Calculated properties

compound & system & theory & remark & core-level In 3d binding-energy shift (relative to its element's mean in the defect-free film) [eV] \\
\hline
amorphous In-Zn mixed oxide with a molar In-to-Zn ratio of 2:1 & In atom (neighbours O at 2.12, 2.13, 2.13 and 2.16 Å; H at 1.78 Å; nearest metal Zn at 3.03 Å; 1.78 Å from the defect) at an O vacancy holding one H (charge -1; as H on metal; the missing O was bonded to 3 In; nearest metals In at 1.9 Å, In at 2.0 Å, In at 2.7 Å, Zn at 3.0 Å and Zn at 3.1 Å) & LAK ΔSCF on r2SCAN geometries & not checked against measurements; a learned potential made the glass; it may ionize in a larger cell; metals trap two of the electrons, and in HSE06 such forms are almost never as stable as charge +1; without the cell's charged background, about 0.2 eV higher per unit of positive charge & 0.16 \\